DFT results

PBE0 predicts that a gallium dopant on a hafnium site neighboring a magnesium dopant on a hafnium site in HfZrO4 (Pc) (modeled as an ordered alloy) has a pairing energy ((Ga_Hf–Mg_Hf)[3-] formed from Ga_Hf[-] + Mg_Hf[2-], > 0 is attractive) of -0.19 eV.
PBE0 predicts that a scandium dopant on a hafnium site neighboring a titanium dopant on a hafnium site in o-HfO2 (Pca21) (remark: the host may rearrange around Sc_Hf–Ti_Hf(+1); the host may rearrange around Sc_Hf(+1)) has a pairing energy ((Sc_Hf–Ti_Hf)[+] formed from Sc_Hf[+] + Ti_Hf[0], > 0 is attractive) of 0.19 eV.